Simulation summary

Within r²SCAN-D4/SMD//B3LYP-D4, Si–Si bond oxidation in SiF3-Si(SiH3)3 (Si cluster model) by aqueous HO2⁻ (stepwise oxidation mechanism, 3 additional explicit waters, etchant concentration 1 mol/L) (remark: this method missed its lab check) is found to have a Gibbs free energy of the reactant complex relative to the separated reactants at 25 °C of 19.8 kJ mol⁻¹, a Gibbs free energy of the intermediate (adduct) relative to the separated reactants at 25 °C of -63.0 kJ mol⁻¹, a Gibbs energy of the second transition state relative to the separated reactants (2 Si-O bonds form, Si-Si breaks, O-O breaks and 2 H transfers, 25 °C) of -67.8 kJ/mol and a G_rel of the product complex (25 °C, reference: infinitely separated reactants) of -563.4 kJ mol⁻¹.
the aqueous cleavage of the Si-N bond of Si(NH2)2F-NHSiH3 (a cluster model of silicon nitride) by acid hydrolysis with H3O⁺ (1 further explicit water, etchant at 1 mol/L, associative path) was studied in PBE0-D3(BJ)/SMD//B3LYP-D4 (remark: this method missed its lab check; with so few waters the separated reactants lie too high, so the etchant seems too reactive), where its Gibbs free energy of the reactant complex relative to the separated reactants at 25 °C equals -26.0 kJ mol⁻¹, its relative Gibbs energy of TS1 (Si-O formation, 25 °C, separated reactants taken as zero) equals -12.6 kJ mol⁻¹, its ΔG(INT1, adduct) at 25 °C relative to separated reactants equals -33.8 kJ mol⁻¹, its free energy of the second transition state (2 hydrogen transfers) with respect to the isolated reactants at 25 °C equals -12.1 kJ mol⁻¹, its ΔG(separated reactants → adduct Int2) at 25 °C equals -94.1 kJ mol⁻¹ and its Gibbs free energy of TS3 (Si–O bond formation with H transfer) relative to the separated reactants at 25 °C equals -22.7 kJ mol⁻¹.
the aqueous cleavage of the In-N bond of In(OH)2(H2O)-NHIn(OH)2(H2O) (a cluster model of InN) by HF2⁻ (3 further explicit waters, etchant at 1 mol/L, a path on which the metal first binds the new group) was studied in LC-ωPBE-D3(BJ)/SMD//B3LYP-D4 (remark: this method missed its lab check; includes the metal's uptake of water; the metal may hold too few waters; forms with a further bridge, which can be much lower, were left out), where its Gibbs free energy of the reactant complex relative to the separated reactants at 25 °C equals -31.6 kJ mol⁻¹, its relative Gibbs energy of TS1 (In-F formation, 25 °C, separated reactants taken as zero) equals -9.2 kJ mol⁻¹, its ΔG(INT1) at 25 °C relative to separated reactants (scissile bond intact, incoming non-water ligand coordinated to the metal) equals -47.5 kJ mol⁻¹, its free energy of the second transition state (formation of the In–F bond) relative to the isolated reactants at 25 °C equals -2.6 kJ mol⁻¹, its relative Gibbs energy ΔG of INT2 (bond uncleaved, incoming non-water group bound to the metal, 25 °C, separated reactants as zero) equals -56.7 kJ mol⁻¹ and its G_rel of the 3rd TS (In-N bond-breaking step, T = 25 °C, zero at isolated reactants) equals 17.1 kJ mol⁻¹.
Within ωB97M-V/C-PCM//B3LYP-D4, hydrolytic Si–N scission mediated by aqueous H3PO4 in a Si(NHSiH3)3-NH2 cluster representing silicon nitride (explicit solvation by 3 further H2O, 1 mol dm⁻³ etchant, by an associative mechanism) (remark: this method missed its lab check) is found to have a Gibbs free energy of the reactant complex relative to the separated reactants at 25 °C of -0.7 kJ mol⁻¹, a relative Gibbs energy of TS1 (Si-O formation, 25 °C, separated reactants taken as zero) of 38.5 kJ mol⁻¹, a ΔG(INT1, adduct) at 25 °C relative to separated reactants of -5.3 kJ mol⁻¹, a free energy of the second transition state (2 hydrogen transfers) with respect to the isolated reactants at 25 °C of 31.2 kJ mol⁻¹, a ΔG(separated reactants → adduct Int2) at 25 °C of -6.7 kJ mol⁻¹ and a free-energy change at 25 °C on going from the isolated reactants to the third transition state (formation of the Si-O bond) of 28.2 kJ mol⁻¹.
Within ωB97M-V/SMD//B3LYP-D4, Si-Si bond cleavage in SiH(SiH3)(OH)-SiH3 (a cluster model of silicon) by OH⁻ in aqueous solution (explicit solvation by 3 further H2O, 1 mol dm⁻³ etchant, by an associative mechanism) (remark: this method missed its lab check) is found to have a Gibbs free energy of the reactant complex relative to the separated reactants at 25 °C of -14.3 kJ mol⁻¹, a relative Gibbs energy of TS1 (Si-O formation, 25 °C, separated reactants taken as zero) of 34.5 kJ mol⁻¹, a ΔG(INT1, adduct) at 25 °C relative to separated reactants of 12.9 kJ mol⁻¹, a ΔG(separated reactants → TS2) for Si–Si bond cleavage at 25 °C of 13.5 kJ mol⁻¹, a Gibbs energy of the 2nd intermediate with respect to the infinitely separated reactants at 25 °C (bond ruptured, new group attached to the centre) of -8.1 kJ mol⁻¹ and a ΔG‡ for H transfer via TS3 measured from the separated reactants at 25 °C of -2.5 kJ mol⁻¹.
Si-N bond breaking in silicon nitride (modeled by the cluster Si(OH)3-NH2) by an aqueous HF/HOAc etchant (3 extra explicit H2O, [preassociated etchant] = 1 M, associative mechanism) was studied in ωB97M-V/SMD//B3LYP-D4 (remark: this method missed its lab check), where its Gibbs free energy of the reactant complex relative to the separated reactants at 25 °C equals -9.9 kJ mol⁻¹, its relative Gibbs energy of TS1 (Si-F formation, 25 °C, separated reactants taken as zero) equals 1.8 kJ mol⁻¹, its Gibbs free energy of the intermediate (adduct) relative to the separated reactants at 25 °C equals -47.4 kJ mol⁻¹, its ΔG of TS2 vs. separated reactants (Si–N cleavage, 25 °C) equals -33.8 kJ mol⁻¹ and its G_rel of the product complex (25 °C, reference: infinitely separated reactants) equals -77.3 kJ mol⁻¹.
Within ωB97M-V/C-PCM//B3LYP-D4, the wet-etch step in which HF2⁻(aq) breaks the Ge-Ge bond of GeH(SiH3)2-GeH3 (cluster model of SiGe) (extra explicit H2O: 3, etchant: 1 mol/L, pathway: direct, no adduct) (remark: this method missed its lab check) is found to have a Gibbs free energy of the reactant complex relative to the separated reactants at 25 °C of 40.7 kJ mol⁻¹, a Gibbs energy at 25 °C of transition state 1 (Ge–F formation with Ge–Ge scission) with respect to the infinitely separated reactants of 163.5 kJ mol⁻¹, a relative free energy of the post-cleavage intermediate carrying a new group on its center (25 °C, sum of isolated reactants set to zero) of 145.9 kJ mol⁻¹ and a G_rel of the product complex (25 °C, reference: infinitely separated reactants) of 48.9 kJ mol⁻¹.
Within LC-ωPBE-D3(BJ)/SMD//B3LYP-D4, the reaction of HCl with Ga(OH)F(H2O)–OGa(OH)2(H2O) (model compound for Ga2O3) that cleaves the Ga–O linkage in aqueous solution (3 additional explicit water molecules, 1 M preassociated etchant, incoming ligand binds to the metal first) (remark: this method missed its lab check; includes the metal's uptake of water; the metal may hold too few waters; forms with a further bridge, which can be much lower, were left out) is found to have a Gibbs free energy of the reactant complex relative to the separated reactants at 25 °C of -33.8 kJ mol⁻¹, a relative Gibbs energy of TS1 (Ga-Cl formation, 25 °C, separated reactants taken as zero) of -9.7 kJ mol⁻¹, a G(intermediate) − G(separated reactants) at 25 °C (bond intact, new non-aqua ligand on the metal) of -49.4 kJ mol⁻¹, a ΔG of TS2 vs. separated reactants (Ga–O cleavage, 25 °C) of -5.2 kJ mol⁻¹ and a G_rel of the product complex (25 °C, reference: infinitely separated reactants) of -31.9 kJ mol⁻¹.
the hydrolysis of the Ge-Ge bond in Ge(GeH3)3-GeH3 (a cluster model of germanium) in aqueous solution (pure water, 3 explicit water molecules added, direct reaction, no adduct formed) was studied in ωB97M-V/SMD//B3LYP-D4 (remark: this method missed its lab check), where its Gibbs free energy of the reactant complex relative to the separated reactants at 25 °C equals 19.4 kJ mol⁻¹, its Gibbs energy of the first intermediate relative to the separated reactants (with the bond broken and a new group on the center, 25 °C) equals 166.7 kJ/mol, its Gibbs energy of the 2nd intermediate with respect to the infinitely separated reactants at 25 °C (bond ruptured, new group attached to the centre) equals 163.4 kJ mol⁻¹ and its G_rel of the product complex (25 °C, reference: infinitely separated reactants) equals 46.2 kJ mol⁻¹.
Within ωB97M-V/C-PCM//B3LYP-D4, aqueous-phase Si–N bond breaking by HF in silicon nitride modeled by the Si(NH2)2(OH)-NHSiH3 cluster (explicit solvation by 3 further H2O, 1 mol dm⁻³ etchant, by an associative mechanism) (remark: this method missed its lab check) is found to have a Gibbs free energy of the reactant complex relative to the separated reactants at 25 °C of -1.2 kJ mol⁻¹, a relative Gibbs energy of TS1 (Si-O formation, 25 °C, separated reactants taken as zero) of 20.0 kJ mol⁻¹, a ΔG(INT1, adduct) at 25 °C relative to separated reactants of 1.5 kJ mol⁻¹, a ΔG(separated reactants → adduct Int2) at 25 °C of -6.4 kJ mol⁻¹, a free energy of the third transition state (3 hydrogen transfers) relative to the isolated reactants at 25 °C of 22.6 kJ mol⁻¹ and a Gibbs energy of the third reaction intermediate (adduct) minus the summed Gibbs energies of the individual reactants at 25 °C of -38.1 kJ mol⁻¹.
the aqueous cleavage of the B-O bond of [B(OH)3-OH]⁻ by H2O2 (keeping its O-O bond) (3 further explicit waters, etchant at 1 mol/L, dissociative path) was studied in ωB97M-V/SMD//B3LYP-D4 (remark: this method missed its lab check), where its Gibbs free energy of the reactant complex relative to the separated reactants at 25 °C equals 4.1 kJ mol⁻¹, its Gibbs energy of the first transition state relative to the separated reactants (B-O breaks and H transfer, 25 °C) equals 48.4 kJ/mol, its relative Gibbs free energy of the intermediate at 25 °C (bond broken and not replaced, separated reactants = 0) equals 12.0 kJ mol⁻¹, its free energy of the second transition state (formation of the B–O bond) relative to the isolated reactants at 25 °C equals 34.6 kJ mol⁻¹ and its G_rel of the product complex (25 °C, reference: infinitely separated reactants) equals -2.4 kJ mol⁻¹.
Within ωB97M-V/C-PCM//B3LYP-D4, the aqueous cleavage of the As-O bond of As(OH)2-OAs(OH)2 (a cluster model of the native oxide of a III-V compound of As) by H3PO4 (extra explicit H2O: 3, etchant: 1 mol/L, pathway: direct, no adduct) (remark: this method missed its lab check) is found to have a Gibbs free energy of the reactant complex relative to the separated reactants at 25 °C of 57.7 kJ mol⁻¹, a Gibbs energy of the transition state relative to the separated reactants (As-O forms and As-O breaks, 25 °C) of 60.9 kJ/mol and a G_rel of the product complex (25 °C, reference: infinitely separated reactants) of 21.7 kJ mol⁻¹.
the wet chemical oxidation of the Ge-Si bond in SiGe (cluster model GeH3-SiH3) by HO2⁻ in water (stepwise oxidation mechanism, 3 additional explicit waters, etchant concentration 1 mol/L) was studied in ωB97M-V/C-PCM//B3LYP-D4 (remark: this method missed its lab check), where its Gibbs free energy of the reactant complex relative to the separated reactants at 25 °C equals 25.9 kJ mol⁻¹, its relative Gibbs energy of TS1 (Si-O formation, 25 °C, separated reactants taken as zero) equals 26.9 kJ mol⁻¹, its ΔG (separated reactants → intermediate, bond uncleaved, T = 25 °C) equals 4.3 kJ mol⁻¹, its Gibbs energy of the second transition state relative to the separated reactants (Ge-O forms, Ge-Si breaks, O-O breaks and H transfer, 25 °C) equals 35.1 kJ/mol and its G_rel of the product complex (25 °C, reference: infinitely separated reactants) equals -423.1 kJ mol⁻¹.
Within r²SCAN-D4/SMD//B3LYP-D4, the acid hydrolysis of the Si–Cl bond in Si(SiH3)3–Cl (a cluster model of halogen-etched silicon) by H3O⁺ in aqueous solution (explicit solvation by 3 further H2O, 1 mol dm⁻³ etchant, by an associative mechanism) (remark: this method missed its lab check; probably too high, as the hydronium must stay beside the bond) is found to have a Gibbs free energy of the reactant complex relative to the separated reactants at 25 °C of 34.6 kJ mol⁻¹, a Gibbs free energy of the intermediate (adduct) relative to the separated reactants at 25 °C of 65.1 kJ mol⁻¹, a Gibbs free energy of TS2 (Si–Cl bond cleavage with H transfer) relative to the separated reactants at 25 °C of 75.0 kJ mol⁻¹ and a G_rel of the product complex (25 °C, reference: infinitely separated reactants) of 52.8 kJ mol⁻¹.
the reaction of H2SO4 with Si(OH)2F–OSiH3 (model compound for SiO2) that cleaves the Si–O linkage in aqueous solution (3 extra explicit H2O, [preassociated etchant] = 1 M, associative mechanism) was studied in r²SCAN-D4/SMD//B3LYP-D4 (remark: this method missed its lab check), where its Gibbs free energy of the reactant complex relative to the separated reactants at 25 °C equals 18.8 kJ mol⁻¹, its relative Gibbs energy of TS1 (Si-O formation, 25 °C, separated reactants taken as zero) equals 44.6 kJ mol⁻¹, its ΔG(INT1, adduct) at 25 °C relative to separated reactants equals 40.8 kJ mol⁻¹, its G(TS2) − G(separated reactants) for H transfer at 25 °C equals 61.3 kJ mol⁻¹, its ΔG(separated reactants → adduct Int2) at 25 °C equals 65.4 kJ mol⁻¹ and its G_rel of the 3rd TS (Si-O bond-breaking step, T = 25 °C, zero at isolated reactants) equals 67.2 kJ mol⁻¹.
the aqueous cleavage of the Si-Si bond of SiH(OSiH3)(SiH3)-SiH3 (a cluster model of silicon's native oxide) by HF (3 further explicit waters, etchant at 1 mol/L, associative path) was studied in r²SCAN-D4/SMD//B3LYP-D4 (remark: this method missed its lab check), where its Gibbs free energy of the reactant complex relative to the separated reactants at 25 °C equals 30.1 kJ mol⁻¹, its Gibbs free energy of the first transition state (Si-F bond formation and 2 H transfers) relative to the separated reactants at 25 °C equals 48.2 kJ mol⁻¹, its Gibbs free energy of the intermediate (adduct) relative to the separated reactants at 25 °C equals 44.5 kJ mol⁻¹, its free energy of the second transition state (Si–Si bond breaking, 2 hydrogen transfers) with respect to the isolated reactants at 25 °C equals 84.0 kJ mol⁻¹ and its G_rel of the product complex (25 °C, reference: infinitely separated reactants) equals -66.4 kJ mol⁻¹.
the water-induced splitting of the Si–N linkage of Si(NH2)2F-NHSiH3 (a molecular model of silicon nitride) in aqueous media (extra explicit H2O: 3, medium: pure water, mechanism: associative) was studied in r²SCAN-D4/SMD//B3LYP-D4 (remark: this method missed its lab check), where its Gibbs free energy of the reactant complex relative to the separated reactants at 25 °C equals 11.3 kJ mol⁻¹, its relative Gibbs energy of TS1 (Si-O formation, 25 °C, separated reactants taken as zero) equals 35.7 kJ mol⁻¹, its ΔG(INT1, adduct) at 25 °C relative to separated reactants equals 31.4 kJ mol⁻¹, its free energy of the second transition state (3 hydrogen transfers) with respect to the isolated reactants at 25 °C equals 40.4 kJ mol⁻¹, its ΔG(separated reactants → adduct Int2) at 25 °C equals -31.9 kJ mol⁻¹ and its ΔG‡ for H transfer via TS3 measured from the separated reactants at 25 °C equals 10.0 kJ mol⁻¹.
the aqueous oxidation of the Ge-Ge bond of GeH3-GeH3 (a cluster model of germanium) by peracetic acid (3 further explicit waters, etchant at 1 mol/L, one-step oxidation) was studied in ωB97M-V/C-PCM//B3LYP-D4 (remark: this method missed its lab check), where its Gibbs free energy of the reactant complex relative to the separated reactants at 25 °C equals 38.0 kJ mol⁻¹ and its G_rel of the product complex (25 °C, reference: infinitely separated reactants) equals -319.7 kJ mol⁻¹.
Within LC-ωPBE-D3(BJ)/SMD//B3LYP-D4, the reaction of HF with SiH3–GeH3 (model compound for SiGe) that cleaves the Si–Ge linkage in aqueous solution (explicit solvation by 3 further H2O, 1 mol dm⁻³ etchant, by an associative mechanism) (remark: this method missed its lab check) is found to have a Gibbs free energy of the reactant complex relative to the separated reactants at 25 °C of 28.7 kJ mol⁻¹, a Gibbs free energy of the first transition state (Si-F bond formation and 2 H transfers) relative to the separated reactants at 25 °C of 85.6 kJ mol⁻¹, a Gibbs free energy of the intermediate (adduct) relative to the separated reactants at 25 °C of 83.5 kJ mol⁻¹, a free energy of the second transition state (Si–Ge bond breaking and 2 hydrogen transfers) with respect to the isolated reactants at 25 °C of 101.2 kJ mol⁻¹ and a G_rel of the product complex (25 °C, reference: infinitely separated reactants) of -40.5 kJ mol⁻¹.
Within ωB97M-V/C-PCM//B3LYP-D4, the wet-chemical oxidation of the Ge-Si bond in native-oxide-capped SiGe (Ge(OSiH3)3-SiH3 cluster) by aqueous PAA (peracetic acid) (stepwise oxidation mechanism, 3 additional explicit waters, etchant concentration 1 mol/L) (remark: this method missed its lab check) is found to have a Gibbs free energy of the reactant complex relative to the separated reactants at 25 °C of 27.3 kJ mol⁻¹, a ΔG(IM1) vs. separated reactants (bond intact, 25 °C) of 30.6 kJ mol⁻¹, a Gibbs free energy of TS2 (Ge–Si bond cleavage with H transfer) relative to the separated reactants at 25 °C of 36.3 kJ mol⁻¹, a ΔG(separated reactants → intermediate 2) at 25 °C (bond cleavage with no replacement) of 2.7 kJ mol⁻¹, a Gibbs energy of the third transition state relative to the separated reactants (2 Ge-O bonds form and O-O breaks, 25 °C) of 59.6 kJ/mol and a G_rel of the product complex (25 °C, reference: infinitely separated reactants) of -416.3 kJ mol⁻¹.
Si–Ge oxidation by H2O2(aq) in SiGe modeled as the Si(GeH3)3-GeH3 cluster (stepwise oxidation mechanism, 3 additional explicit waters, etchant concentration 1 mol/L) was studied in PBE0-D3(BJ)/SMD//B3LYP-D4 (remark: this method missed its lab check), where its Gibbs free energy of the reactant complex relative to the separated reactants at 25 °C equals 29.3 kJ mol⁻¹, its Gibbs free energy of the first transition state (Si-O bond formation and 2 H transfers) relative to the separated reactants at 25 °C equals 106.6 kJ mol⁻¹, its Gibbs free energy of the intermediate (adduct) relative to the separated reactants at 25 °C equals 107.0 kJ mol⁻¹, its ΔG(isolated reactants → TS2) at 25 °C (Ge-O forms while Si-Ge and O-O break in TS2) equals 128.7 kJ mol⁻¹ and its G_rel of the product complex (25 °C, reference: infinitely separated reactants) equals -361.9 kJ mol⁻¹.
Within PBE0-D3(BJ)/SMD//B3LYP-D4, the aqueous cleavage of the Si-O bond of Si(OH)3-OAs(OH)2 (a cluster model of arsenic-doped oxide) by HF with H3O⁺ (3 extra explicit H2O, [preassociated etchant] = 1 M, associative mechanism) (remark: this method missed its lab check) is found to have a Gibbs free energy of the reactant complex relative to the separated reactants at 25 °C of 7.6 kJ mol⁻¹, a free energy of TS1 (Si–F formation with H transfer) relative to the isolated reactants at 25 °C of 52.6 kJ mol⁻¹, a ΔG(INT1, adduct) at 25 °C relative to separated reactants of 19.9 kJ mol⁻¹, a free energy of the second transition state (2 hydrogen transfers) with respect to the isolated reactants at 25 °C of 40.5 kJ mol⁻¹, a ΔG(separated reactants → adduct Int2) at 25 °C of 36.1 kJ mol⁻¹ and a Gibbs energy of the third reaction intermediate (adduct) minus the summed Gibbs energies of the individual reactants at 25 °C of 25.5 kJ mol⁻¹.
Within ωB97M-V/SMD//B3LYP-D4, the Si–H oxidation reaction between Si(OH)2F-H and H2O2 in water (stepwise oxidation mechanism, 3 additional explicit waters, etchant concentration 1 mol/L) (remark: this method missed its lab check) is found to have a Gibbs free energy of the reactant complex relative to the separated reactants at 25 °C of 17.9 kJ mol⁻¹, a Gibbs free energy of the first transition state (Si-O bond formation and 2 H transfers) relative to the separated reactants at 25 °C of 68.0 kJ mol⁻¹, a Gibbs free energy of the intermediate (adduct) relative to the separated reactants at 25 °C of 53.9 kJ mol⁻¹, a Gibbs energy of the second transition state relative to the separated reactants (H-O forms, Si-H breaks, O-O breaks and 2 H transfers, 25 °C) of 103.5 kJ/mol and a G_rel of the product complex (25 °C, reference: infinitely separated reactants) of -433.7 kJ mol⁻¹.
the splitting of Zr(OH)2F-OZr(OH)3 (ZrO2 model cluster) at the Zr–O bond by H2O2 (its O–O bond remaining unbroken) under aqueous conditions (3 additional explicit water molecules, 1 M etchant, pathway in which the metal first binds the incoming group) was studied in r²SCAN-D4/SMD//B3LYP-D4 (remark: this method missed its lab check; includes the metal's uptake of water; the metal may hold too few waters; forms with a further bridge, which can be much lower, were left out), where its Gibbs free energy of the reactant complex relative to the separated reactants at 25 °C equals -52.0 kJ mol⁻¹, its ΔG(INT1) at 25 °C relative to separated reactants (scissile bond intact, incoming non-water ligand coordinated to the metal) equals -59.7 kJ mol⁻¹, its G(TS2) − G(separated reactants) for H transfer at 25 °C equals -59.7 kJ mol⁻¹, its relative Gibbs energy ΔG of INT2 (bond uncleaved, incoming non-water group bound to the metal, 25 °C, separated reactants as zero) equals -98.8 kJ mol⁻¹, its G_rel of the 3rd TS (Zr-O bond-breaking step, T = 25 °C, zero at isolated reactants) equals -20.6 kJ mol⁻¹ and its G_rel of the product complex (25 °C, reference: infinitely separated reactants) equals -69.6 kJ mol⁻¹.
Within ωB97M-V/C-PCM//B3LYP-D4, the cleavage of the Ge-H bond in GeF3-H by aqueous F⁻ (explicit solvation by 3 further H2O, 1 mol dm⁻³ etchant, by an associative mechanism) (remark: this method missed its lab check) is found to have a Gibbs free energy of the reactant complex relative to the separated reactants at 25 °C of 39.3 kJ mol⁻¹, a Gibbs free energy of the intermediate (adduct) relative to the separated reactants at 25 °C of -39.3 kJ mol⁻¹, a Gibbs energy of the second transition state relative to the separated reactants (Ge-F forms, Ge-H breaks and 3 H transfers, 25 °C) of 57.1 kJ/mol and a G_rel of the product complex (25 °C, reference: infinitely separated reactants) of -80.0 kJ mol⁻¹.
the reaction of H3PO4 with Si(CH3)(NH2)2–NHSiH3 (model compound for SiCN) that cleaves the Si–N linkage in aqueous solution (explicit solvation by 3 further H2O, 1 mol dm⁻³ etchant, by an associative mechanism) was studied in r²SCAN-D4/SMD//B3LYP-D4 (remark: this method missed its lab check), where its Gibbs free energy of the reactant complex relative to the separated reactants at 25 °C equals -24.1 kJ mol⁻¹, its relative Gibbs energy of TS1 (Si-O formation, 25 °C, separated reactants taken as zero) equals 3.6 kJ mol⁻¹, its ΔG(INT1, adduct) at 25 °C relative to separated reactants equals -37.3 kJ mol⁻¹, its free energy of the second transition state (2 hydrogen transfers) with respect to the isolated reactants at 25 °C equals -37.9 kJ mol⁻¹, its ΔG(separated reactants → adduct Int2) at 25 °C equals -69.3 kJ mol⁻¹ and its free energy of the third transition state (2 hydrogen transfers) relative to the isolated reactants at 25 °C equals -22.7 kJ mol⁻¹.
Within ωB97M-V/C-PCM//B3LYP-D4, OH⁻-mediated Ge–Sn bond scission in the GeSn model cluster GeF3-SnH3 in water (explicit solvation by 3 further H2O, 1 mol dm⁻³ etchant, by an associative mechanism) (remark: this method missed its lab check) is found to have a Gibbs free energy of the reactant complex relative to the separated reactants at 25 °C of 40.2 kJ mol⁻¹, a ΔG(INT1, adduct) at 25 °C relative to separated reactants of -72.4 kJ mol⁻¹, a Gibbs energy of the second transition state relative to the separated reactants (Ge-O forms and Ge-Sn breaks, 25 °C) of 24.9 kJ/mol, a Gibbs energy of the 2nd intermediate with respect to the infinitely separated reactants at 25 °C (bond ruptured, new group attached to the centre) of 11.8 kJ mol⁻¹, a ΔG‡ for H transfer via TS3 measured from the separated reactants at 25 °C of 26.9 kJ mol⁻¹ and a ΔG(INT3) vs. separated reactants (bond broken, new group on the center, 25 °C) of 23.3 kJ mol⁻¹.
the acid hydrolysis of the Si–Br bond in SiH2(SiH3)–Br (a cluster model of halogen-etched silicon) by H3O⁺ in aqueous solution (explicit solvation by 3 further H2O, 1 mol dm⁻³ etchant, by an associative mechanism) was studied in ωB97M-V/C-PCM//B3LYP-D4 (remark: this method missed its lab check; probably too high, as the hydronium must stay beside the bond), where its Gibbs free energy of the reactant complex relative to the separated reactants at 25 °C equals 43.2 kJ mol⁻¹, its Gibbs free energy of the intermediate (adduct) relative to the separated reactants at 25 °C equals 57.8 kJ mol⁻¹, its Gibbs free energy of TS2 (Si–Br bond cleavage with H transfer) relative to the separated reactants at 25 °C equals 66.5 kJ mol⁻¹ and its G_rel of the product complex (25 °C, reference: infinitely separated reactants) equals 64.0 kJ mol⁻¹.
Within r²SCAN-D4/SMD//B3LYP-D4, the aqueous oxidation of the Si-Si bond of SiH2(OH)-Si(SiH3)3 (a cluster model of silicon) by HO2⁻ (3 further explicit waters, etchant at 1 mol/L, multistep oxidation) (remark: this method missed its lab check) is found to have a Gibbs free energy of the reactant complex relative to the separated reactants at 25 °C of -22.1 kJ mol⁻¹, a relative Gibbs energy of TS1 (Si-O formation, 25 °C, separated reactants taken as zero) of 17.0 kJ mol⁻¹, a Gibbs free energy of the intermediate (adduct) relative to the separated reactants at 25 °C of -5.1 kJ mol⁻¹, a TS2 free energy at 25 °C referenced to infinitely separated reactants (Si-O bond making, Si-Si and O-O bond breaking) of -17.7 kJ mol⁻¹ and a G_rel of the product complex (25 °C, reference: infinitely separated reactants) of -504.0 kJ mol⁻¹.
the aqueous cleavage of the Sn-O bond of Sn(OH)3-OIn(OH)2(H2O) (a cluster model of an oxide of In, Ga, Zn or Sn, such as IGZO or ITO) by acid hydrolysis with H3O⁺ (3 further explicit waters, etchant at 1 mol/L) was studied in ωB97M-V/SMD//B3LYP-D4 (remark: this method missed its lab check; includes the metal's uptake of water; the metal may hold too few waters; forms with a further bridge, which can be much lower, were left out), where its Gibbs free energy of the reactant complex relative to the separated reactants at 25 °C equals -110.9 kJ mol⁻¹ and its G_rel of the product complex (25 °C, reference: infinitely separated reactants) equals -72.9 kJ mol⁻¹.
Within DLPNO-CCSD(T)/CBS//B3LYP-D4 plus ωB97M-V/SMD solvation, cleavage of the Si–O bond in Si(CH3)2(OH)-OSiH3, a molecular model of low-k organosilicate glass, by the OH⁻ ion in water (explicit solvation by 3 further H2O, 1 mol dm⁻³ etchant, by an associative mechanism) (remark: this method missed its lab check) is found to have a Gibbs free energy of the reactant complex relative to the separated reactants at 25 °C of -5.1 kJ mol⁻¹, a relative Gibbs energy of TS1 (Si-O formation, 25 °C, separated reactants taken as zero) of 62.6 kJ mol⁻¹, a Gibbs free energy of the intermediate (adduct) relative to the separated reactants at 25 °C of 49.0 kJ mol⁻¹, a ΔG of TS2 vs. separated reactants (Si–O cleavage, 25 °C) of 57.0 kJ mol⁻¹ and a G_rel of the product complex (25 °C, reference: infinitely separated reactants) of -2.6 kJ mol⁻¹.
Si-O hydrolysis by H2O (aqueous, HSQ cluster model SiH(OSiH3)2-OSiH3) (extra explicit H2O: 3, medium: pure water, mechanism: associative) was studied in PBE0-D3(BJ)/SMD//B3LYP-D4 (remark: this method missed its lab check), where its Gibbs free energy of the reactant complex relative to the separated reactants at 25 °C equals 27.7 kJ mol⁻¹, its relative Gibbs energy of TS1 (Si-O formation, 25 °C, separated reactants taken as zero) equals 62.1 kJ mol⁻¹, its ΔG(INT1, adduct) at 25 °C relative to separated reactants equals 60.0 kJ mol⁻¹, its ΔG(separated reactants → adduct Int2) at 25 °C equals 80.3 kJ mol⁻¹ and its G_rel of the product complex (25 °C, reference: infinitely separated reactants) equals 27.8 kJ mol⁻¹.